| crystal | symmetry | system | functional | remark | result | expt. |
|---|---|---|---|---|---|---|
| Ba2CaRuO6 | Fm-3m | (110) surface, 5.9 Å film | HISS | not the ground state | largest single-site spin moment (m_max) 1.172 μB | - |
| tetragonal CaIrP(1 1 0) surface | I41md, #109 | 11.7 Å thick layer | r²SCAN+SOC | doubtful: it includes the strain energy of another functional's geometry | E_surf 1.15 J/m² | - |
| bridgmanite (MgSiO3) | Pnma | Se substituting for O (4-fold site), 1 in 24 | r²SCAN+D3(BJ) | - | theoretical widest gap in the density of states around EF 4.726 eV; theoretical HOMO-LUMO gap 4.726 eV | undoped MgSiO3 (enstatite, Pbca): band gap = 8.8 eV (300 K, normal-incidence specular reflectance) |
| trigonal Hf3RhCo2Al3 | P31m, #157 | neutral Al vacancy (V_Al), 27-atom simulation cell, with respect to the elemental phases | r²SCAN | - | E_f 2.50 eV | - |
| MnCO3 | P2/c | (010) surface, 14.3 Å film | PBEsol | not the ground state | EA 3.76 eV | - |
| monoclinic FeRhS4(0 1 0) surface | P21/c, #14 | 11.0 Å thick layer | r²SCAN+rVV10 | - | largest single-site spin moment (m_max) 1.006 μB | - |
| monoclinic AuGa5Te8 | C2, #5 | I-for-Te substitution (I_Te) (site 2 of 4), 1 in every 16 substituted | WC | doubtful: it includes the strain energy of another functional's geometry | substitution energy 0.15 eV | - |
| tetragonal Ga2SbS4(1 0 0) surface | I4/m, #87 | 3.6 Å thick layer | rev-vdW-DF2 | - | work function φ 5.95 eV | - |
| monoclinic Cd2SnO4(0 1 0) surface | C2/m, #12 | 8.2 Å thick layer | LDA | - | EA 5.38 eV | - |
| tetragonal ZrCuGaGe | P4/nmm, #129 | Li-for-Cu substitution (Li_Cu), 1 in every 8 substituted | PET-OMAD-S (machine-learned potential) | - | substitution energy -0.10 eV | - |
| monoclinic WPt2Ni2(1 0 0) surface | C2/m, #12 | 9.0 Å thick layer | r²SCAN | - | mean nearest-neighbour distance 2.551 Å; distance between the top and bottom atomic planes of the slab 8.218 Å; shortest interatomic distance 2.525 Å | - |
| rhombohedral Sc4Ag2ZnGa(11-20) surface | R-3m, #166 | 9.5 Å thick layer | PBEsol | - | work function φ 3.77 eV | - |
| Fe2CoPt9 | P4/mmm | neutral Co vacancy, 48-atom cell | BEEF-vdW | not the ground state | density of states within about 0.4 eV of the Fermi energy 1.089 states/eV per atom; spin polarization around the Fermi energy -34.09 %; largest single-site spin moment (m_max) 3.234 μB | - |
| trigonal HfZr2SnSe8 | P-3m1, #164 | In-for-Hf substitution (In_Hf), 1 in every 4 substituted | r²SCAN | doubtful: it includes the strain energy of another functional's geometry | substitution energy 3.93 eV | - |
| scheelite SrWO4 | - | Cu-for-W substitution (Cu_W), 1 in every 8 substituted | r²SCAN | - | theoretical HOMO-LUMO gap 0.696 eV | - |
| tetragonal PdIn2 | I4/mcm, #140 | - | MACE-MPA-0 (machine-learned potential) | - | VRH shear modulus G 25.15 GPa; E_Hill 67.11 GPa; elastic constant C11 104.5 GPa; elastic constant C12 62.39 GPa; elastic constant C13 44.84 GPa; elastic constant C33 97.25 GPa | - |